Simulation summary

Compound, Space group, Functional, Volume [Å³ per atom]
Mn3Ge5As6, No. 82, DFT-PBE, 20.6